Calculations on Sc on In's site in zinc-blende InAs [F-43m] (neutral, 1e20 defects/cm³) with HSE06 (partly with r²SCAN force constants) + T-matrix and Boltzmann transport (remark: the same calculation in r2SCAN missed its lab check) yield a mean phonon-defect scattering rate τ⁻¹ at a frequency of 0.5 THz of 0.13 ns⁻¹, a mean phonon-defect scattering rate τ⁻¹ at a frequency of 1 THz of 3.5 ns⁻¹, a mean phonon-defect scattering rate τ⁻¹ at a frequency of 1.5 THz of 28 ns⁻¹ and a mean phonon-defect scattering rate τ⁻¹ at a frequency of 2 THz of 47 ns⁻¹.